crystal & symmetry & system & method & remark & result \\
\hline
the aqueous oxidation of the Si-As bond of SiH2(OH)-AsH2 (a cluster model of arsenic-doped silicon) by ClO⁻ & - & 3 further explicit waters, etchant at 1 mol/L, one-step oxidation & r2SCAN-D4/SMD//B3LYP-D4 & this method missed its lab check; only the oxidant's O transfer was searched, and its Cl transfer may be much faster & ΔG‡(25 °C, largest rise from reactants or any earlier minimum) 32.6 kJ/mol; log10 of the Eyring rate constant per bond (s⁻¹) at 25 °C and 1 M etchant 7.1 \\
reaction Ru(acac)3* → Ru(CH$_3$C(O)CHC(CH$_2$)O)(acac)2* + H* on Ru(0001) predosed with 5.7 NH per nm² & - & 1.59 nm² cell, acac: acetylacetonate & RPBE//rev-vdW-DF2 & any barrier to entering the layer is left out & E$_{TS}$ − E(gas-phase reactant) 2.72 eV \\
Al$_3$Ti & #139 & unsupported Ø 0.94 nm nanowire with [110] axial orientation, made, tI8 D0₂₂ lattice, 24 atoms per period along the axis, as Al$_{18}$Ti$_6$ & PBEsol on rescaled r2SCAN geometries & this method missed its lab check on elements' work functions & Φ 4.07 eV \\
Al vacancy near the interface of SiO$_2$ on the polar faces of Al$_{0.25}$Ga$_{0.75}$N & - & IF 1, metal-face (0001) Al$_{0.25}$Ga$_{0.75}$N against SiO$_2$, depth 5.9 Å in Al$_{0.25}$Ga$_{0.75}$N, NN: 4 N & HSE06 hybrid DFT & one site in one model; not converged with the cell's size; an unsure charge correction; this method missed its lab check & effective U for charge state -2 0.50 eV \\
the aqueous conversion of [Ru(HO2)3(H2O)3]⁺ (distorted octahedral, singlet, ligand bound by 3 O, protonated at O ×3) to [Ru(HO2)3(H2O)3]⁺ (octahedral, triplet, ligand bound by 3 O, protonated at O ×3) & - & ligand, in any protonation state: peroxide & ωB97M-V/SMD//B3LYP-D4 with no outer waters & not checked against measurements; a structure keeps a stray imaginary mode & Gibbs energy change under standard-state conditions at 25 °C 18.2 kJ/mol \\
the reaction Ir(cod)(Cp)* → Ir(cyclo[CCHCHCHCH])(cod)* + H* on Ir(211) & - & cod: 1,5-cyclooctadiene & RPBE//rev-vdW-DF2 & the barrier may be far too high, as the path may not begin at the reactant's lowest pose; DFT didn't follow the whole path & E$_{TS}$ − E(gas-phase reactant) 0.05 eV \\
OH-terminated α-cristobalite SiO$_2$(101) bearing 4.9 single Si–OH groups per square nanometer & - & C atom (in a molecule with no bond to the surface; bonded to H, 2 C and Hf; one of 10 alike) of intact adsorbed HfCp2Cl2, adsorbed at an areal density of 0.61/nm² & PBEsol ΔSCF on r2SCAN+rVV10 geometries & its lab check passed, but had no case like this & BE(C 1s) relative to E$_{vac}$ of the surface prior to adsorption (single-line experimental calibration) 290.57 eV \\
W & #223 & S$_\text{i}$ diffusion & r2SCAN + harmonic transition-state theory & not checked against measurements; most of the impurity would be trapped at vacancies, so a measured diffusivity would be lower & common logarithm of the diffusion constant in m² s⁻¹ at 100 °C -17.7; common logarithm of the diffusion constant in m² s⁻¹ at 400 °C -12.5; common logarithm of the diffusion constant in m² s⁻¹ at 800 °C -10.1; Arrhenius activation energy E$_a$ of diffusion at 400 °C 0.87 eV; log₁₀[D₀/(m² s⁻¹)] at 400 °C -6.0 \\
solid Cd(C8H18O4)(hfac)2 (C8H18O4 has SMILES COCCOCCOCCOC) & - & molecular crystal, orthorhombic Pna2_1, primitive cell with 4 formula units & PBE0-D4//rev-vdW-DF2 & the same calculation in rev-vdW-DF2 missed its lab check on differences between like compounds; melting and decomposition are ignored; this method overstates metal-organics' vapor pressures, on average over tenfold; a very soft mode may overstate the entropy and pressure & log10(p$_{vap}$/Pa) at 25 °C 0.2; log10(p$_{vap}$/Pa) at 75 °C 2.9; log10(p$_{vap}$/Pa) at 125 °C 4.9; log10(p$_{vap}$/Pa) at 175 °C 6.4; temperature for a sublimation pressure of 1 Torr 332 K \\
amorphous Ga-Zn oxide (Ga:Zn = 5:1) & - & Ga atom (bonded to 4 O; 2.29 Å from the defect) at interstitial H (charge -1; as H on metal; nearest metals Ga at 1.6 Å, Ga at 2.3 Å, Ga at 2.6 Å, Ga at 3.0 Å and Ga at 3.2 Å) & LAK on r2SCAN geometries & such values missed their lab check; a learned potential made the glass; usually not the lowest form at this charge & ⁷¹Ga quadrupole coupling constant (C_Q) -13.0 MHz \\
monolayer of MoS2, then modified (added O: 5.7 per nm²) & - & recoil ejection of SO2 from the surface, kick along the outward normal to the group SO2 as a whole, which has 2 S-O and 1 S-Mo bonds to the surface and whose S lies 1.18 Å below the highest atom, 1.40 nm² cell at 0 K & PBEsol on r2SCAN geometries & not checked against measurements & rigid separation energy of neutral SO$_2$ from the surface (no atoms relaxed) 5.39 eV \\
V adatom on Al(111) & - & - & r2SCAN+rVV10 & - & closest Al separation at the energetically most favourable adsorption site 2.54 Å; height h at the preferred adsorption site, above the top atom of the clean surface 1.89 Å; unsigned Hirshfeld spin moment of the adatom in its ground-state adsorption site 3.43 μB \\
CH$_3$C(CH)OH(ads) → CH$_3$C(CH)O(ads) + H(ads) on CoSi$_2$(110) with mixed Co/Si termination & - & - & RPBE//rev-vdW-DF2 & not checked against measurements & ΔE$_{rxn}$ (species adsorbed separately) -0.43 eV \\
HCHO* → CH$_2$* + O* on Mo(110) precovered with 6.2 I/nm² & - & in-plane cell area 1.12 nm² & r2SCAN+rVV10//rev-vdW-DF2 & the same calculation in rev-vdW-DF2 missed its lab check on clean surfaces' barriers; any barrier to entering the layer is left out & E$_{TS}$ − E(gas-phase reactant) -1.24 eV \\
shorted thin-film capacitor of wurtzite-structured Al$_{0.67}$Sc$_{0.33}$N(0001) with Ru-terminated RuAl(001) as top and bottom electrodes & - & 8 cation planes thick, ordered alloy with zigzag chains of the rarer cation, CsCl-type RuAl strained to fit the film, abrupt single-domain model, polarized from bottom to top, with one N moved from the film's outermost layer into the electrode at the bottom interface, one per 83 Å², neutral cell, planes counted from the interface that the polarization points away from & r2SCAN+rVV10 & not checked against measurements; the electrode is strained by up to 5.5% & ΔE$_{band}$ relative to E$_F$ at cation plane no. 7 (defective − defect-free) 0.01 eV; ΔE$_{band}$ relative to E$_F$ at cation plane no. 8 (defective − defect-free) 0.01 eV \\
interstitial O atom close to the interface between SiO$_2$ and 4H-SiC(11-20) & - & 1.4 Å into the 4H-SiC from interface 1, bonded to 2 Si at charge +2, bonded to 3 Si at charge -2 & HSE06 hybrid DFT & one site in one model; the defect moves or rebonds away from this site & net magnetic moment (spin only) in charge state 0 0.00 μB; O–Si bond length, the shortest bond of the O atom, in charge state 0 1.599 Å; intrinsic atomic orbital (IAO) partial charge of O in charge state 0 -0.91 e \\